DFT results

TiCoPt6 in No. 123 / DFT-r2SCAN / abs(m_spin) on Co (SOC) 2.36 μB / abs(m_spin) on Pt (SOC) 0.17 μB / total spin magnetization with SOC 3.27 μB per formula unit
SrBiCoRuO6 in No. 7 / r2SCAN+U / mean atoms-in-molecules (AIM) charge on Sr 1.64 e / mean atoms-in-molecules (AIM) charge on Bi 1.97 e / mean atoms-in-molecules (AIM) charge on Co 1.45 e / mean atoms-in-molecules (AIM) charge on Ru 2.06 e / mean atoms-in-molecules (AIM) charge on O -1.18 e
Ba3Fe2InO9 in No. 164 / r2SCAN+U / average atomic basin volume of barium from Bader analysis 20.7 Å3 / average atomic basin volume of iron from Bader analysis 6.9 Å3 / average atomic basin volume of indium from Bader analysis 10.8 Å3 / average atomic basin volume of oxygen from Bader analysis 12.2 Å3
SrAc2H8 in No. 71 / r2SCAN shifted to the HSE06 gap / calculated absorption onset energy minus bandgap 1.12 eV / lowest photon energy with direct absorption coefficient α_dir ≥ 10 μm⁻¹ 3.70 eV / direct optical absorption coefficient α at λ = 589 nm 0.00 per μm / ideal solar cell efficiency for a 0.5 μm thick absorber with direct absorption only 0.7 %
K2MnI2Cl2 in No. 12 / r2SCAN+U+rVV10 / abs(m_spin) on Mn (SOC) 4.37 μB
sodalite-type Li4Ga3Si3O12Cl / r2SCAN shifted to the HSE06 gap / lowest photon energy with direct absorption coefficient α_dir ≥ 10 μm⁻¹ 7.24 eV / direct optical absorption coefficient α at λ = 589 nm 0.00 per μm / ideal solar cell efficiency for a 0.5 μm thick absorber with direct absorption only 0.0 %
Hf2CoZn in P4/mmm / DFT-r2SCAN / highest spin moment in any atom-centred sphere 1.55 μB
Sc4NiRu3 in No. 123 / DFT-r2SCAN / plasma energy 5.04 eV / root-mean-square Fermi velocity 6.07 ×10⁵ m/s / bulk resistivity × electron mean free path 12.7 ×10⁻¹⁶ Ω m² / lowest Drude plasma frequency 5.02 eV / max. plasma freq. 5.07 eV / resistivity × MFP along the best axis 12.6 ×10⁻¹⁶ Ω m²
ordered Zr0.5Ti0.5Mo7 in No. 65 / DFT-r2SCAN / Zr 4d orbital occupancy per atom 3.2 / centroid of the occupied Zr 4d PDOS (EF = 0) -2.19 eV / Ti 3d orbital occupancy per atom 2.8 / centroid of the occupied Ti 3d PDOS (EF = 0) -1.65 eV / Mo 4d orbital occupancy per atom 5.2 / centroid of the occupied Mo 4d PDOS (EF = 0) -2.63 eV
Zr5Ni2Al in I4/mmm / DFT-r2SCAN / d ln μ/d ln V of the magnetic moment μ 2.87 / bulk modulus (K) 113 GPa
Sc2NiIrGa4 in No. 38 / DFT-r2SCAN / plasma energy 4.14 eV / root-mean-square Fermi velocity 4.54 ×10⁵ m/s / bulk resistivity × electron mean free path 13.9 ×10⁻¹⁶ Ω m² / lowest Drude plasma frequency 3.43 eV / max. plasma freq. 4.99 eV / resistivity × MFP along the best axis 10.1 ×10⁻¹⁶ Ω m²
ScTe2 in No. 71 / r2SCAN+rVV10 / wavelength of the reflectance dip 610 nm / reflectivity at the dip 35 %
Li2LaCeF8 in I-4 / r2SCAN+U / average atomic basin volume of lithium from Bader analysis 3.1 Å3 / average atomic basin volume of lanthanum from Bader analysis 17.4 Å3 / average atomic basin volume of cerium from Bader analysis 16.8 Å3 / average atomic basin volume of fluorine from Bader analysis 15.3 Å3
V4AuGaN2 in No. 187 / DFT-r2SCAN / wavelength of the reflectance dip 670 nm / reflectivity at the dip 54 %
Y3Pd2 in No. 148 / DFT-r2SCAN / incompressibility 71 GPa
SrZn2WN4 in No. 121 / DFT-HSE06 / calculated band gap 2.92 eV
NiIr2O6 in No. 136 / r2SCAN+U / Ni 3d orbital occupancy per atom 8.1 / centroid of the occupied Ni 3d PDOS (EF = 0) -3.30 eV / Ir 5d orbital occupancy per atom 6.4 / centroid of the occupied Ir 5d PDOS (EF = 0) -4.17 eV / O 2p orbital occupancy per atom 4.9 / centroid of the occupied O 2p PDOS (EF = 0) -4.56 eV
Na2Tl3I3Br2 in No. 139 / r2SCAN+rVV10 shifted to the HSE06 gap / long-wavelength refractive index 2.09 / ε_inf 4.36 / index of refraction n for 589 nm light 2.22 / Δn (long-wavelength limit) 0.058 / birefringence value (Δn) at λ = 589 nm 0.094 / Abbe number Vd 11
SmPdAl in No. 62 / DFT-r2SCAN / incompressibility 98 GPa
KInBr3 in No. 147 / r2SCAN+rVV10 / Pugh's ratio B/G 2.22 / speed of sound (longitudinal) 2.64 km s⁻¹ / transverse speed of sound 1.40 km s⁻¹ / average sound velocity 1.56 km s⁻¹ / Debye characteristic temperature 145 K / minimum lattice thermal conductivity κ_min 0.29 W/m-K
ScTi2NiCu2Al3 in Amm2 / DFT-r2SCAN / CIE L* 78 / CIELAB a* 2 / CIELAB b* (+ yellow, − blue) 5 / chroma (C*ab) 5
AuAs2 in No. 58 / DFT-r2SCAN / wavelength of the reflectance dip 620 nm / reflectivity at the dip 55 %
ScRhGa2 in No. 63 / DFT-r2SCAN / minimum Rh–Ga interatomic distance 2.53 Å / minimum Sc–Rh interatomic distance 2.72 Å
ScOsGe in No. 189 / DFT-r2SCAN / Ge 4p orbital occupancy per atom 3.1 / centroid of the occupied Ge 4p PDOS (EF = 0) -3.88 eV